diffusion of S along a Σ9 (114)[1$\bar{1}$0] symmetrical tilt grain boundary in body-centred cubic Mo
functional: r²SCAN
remark: this method missed its lab check; may depend on the cell's width
E$_{m}$ of the S interstitial/interstitialcy along [22$\bar{1}$]: 3.12 eV